## HfZrTi2Ge4 (hafnium zirconium titanium germanide) (space group P2/m), 2 + 2 superlattice
WC results
density of states within about 0.4 eV of the Fermi level: 0.528 states/eV per atom

## Cu3Se2 (copper selenide) (space group P4mm)
GGA-PBE results
density of states within about 0.4 eV of the Fermi level: 0.501 states/eV per atom

## Sn4S4Se3Te (space group P3m1)
r2SCAN+rVV10 results
density of states within about 0.4 eV of the Fermi level: 0.128 states/eV per atom

## antiperovskite CdCNi3 (space group Pm-3m)
optB88-vdW results
remark: doubtful
density of states within about 0.4 eV of the Fermi level: 0.656 states/eV per atom

## Zr2CN (space group P-6m2)
GGA-PBE results
density of states within about 0.4 eV of the Fermi level: 0.263 states/eV per atom

## NbMoSe4 (niobium molybdenum selenide) (space group Cm)
PBE+D3(BJ) results
remark: doubtful
density of states within about 0.4 eV of the Fermi level: 0.478 states/eV per atom

## Sc-In compound Sc2In (space group P63/mmc)
AM05 results
remark: doubtful
density of states within about 0.4 eV of the Fermi level: 1.136 states/eV per atom

## NiB (nickel boride) (space group Pnma)
r²SCAN results
density of states within about 0.4 eV of the Fermi level: 0.378 states/eV per atom

## NiPdSi2 (space group P21/m)
LDA (VWN) results
density of states within about 0.4 eV of the Fermi level: 0.318 states/eV per atom

## Nb2Mo2W2IrPt (space group P1), 2 + 2 superlattice
PW91 results
density of states within about 0.4 eV of the Fermi level: 1.039 states/eV per atom

## Li4Cu2GeSb (space group P-4m2), 1 + 1 superlattice
r²SCAN results
density of states within about 0.4 eV of the Fermi level: 0.196 states/eV per atom

## Sn6SiGe (space group P-4m2), 2 + 2 superlattice
DFT-LDA results
density of states within about 0.4 eV of the Fermi level: 0.081 states/eV per atom